{"formula": "TiAl", "sg": "P4/mmm", "case": "(101) surface, L10 structure, 15.6 Å slab, relaxed in the 1×1 cell, cut between atomic planes 1.42 Å apart, with Ti and Al outermost on both sides, for the Ti atom 1.43 Å below the outermost atom", "xc": "r2SCAN", "remark": "r2SCAN probably overstates the clean faces' magnetism", "outward displacement from the bulk site [Å]": -0.02, "lateral displacement from the bulk site [Å]": 0.07, "Bader charge [e]": 0.69, "shortest Ti-Ti distance [Å]": 2.747, "atomic magnetic moment [μB]": 0.61}
{"formula": "Re", "sg": "P63/mmc", "case": "(0001) surface, 17.8 Å slab, relaxed in the 1×1 cell, cut between atomic planes 2.23 Å apart, for the outermost Re atom", "xc": "r2SCAN", "remark": "in r2SCAN the structure is unstable, or nearly so, even before it's strained; may depend on the slab's thickness", "outward displacement from the bulk site [Å]": -0.11, "lateral displacement from the bulk site [Å]": 0.00, "Bader charge [e]": -0.08, "shortest Re-Re distance [Å]": 2.624}
{"formula": "Mo₂C", "sg": "Pbcn", "case": "(100)-oriented surface, ζ-Fe2N-type structure, axes a < c < b, 18.9 Å slab, relaxed in the 1×1 cell, a cut that shares one atomic plane's atoms between the two sides, with C outermost on both sides, for the Mo atom 0.98 Å below the outermost atom", "xc": "r2SCAN", "outward displacement from the bulk site [Å]": -0.07, "lateral displacement from the bulk site [Å]": 0.08, "Bader charge [e]": 0.59, "shortest Mo-C distance [Å]": 2.004}
{"formula": "BaSnO₃", "sg": "Pm-3m", "case": "(100)-oriented surface, cubic perovskite structure, 16.5 Å slab, relaxed in the 1×1 cell, cut between atomic planes 2.07 Å apart, with Ba and O outermost on one side and Sn and O on the other, on the side cut with Ba and O outermost, for the Ba atom 0.13 Å below the outermost atom", "xc": "r2SCAN", "remark": "may depend on the slab's thickness", "outward displacement from the bulk site [Å]": -0.14, "lateral displacement from the bulk site [Å]": 0.00, "Bader charge [e]": 1.57, "shortest Ba-O distance [Å]": 2.832}